Calculated properties

[DFT-LDA] monoclinic VOF2 in Cc, #9: maximum atom-resolved spin moment = 1.120 Bohr magnetons
[r2SCAN+rVV10] orthorhombic Mn6B2Si in Immm, #71, neutral V_Si (10-fold site), 36-atom supercell, elemental reference states (remark: doubtful: the cells may be in different spin or electronic states, so their differences needn't come from the stated change): energy of formation = -2.7 eV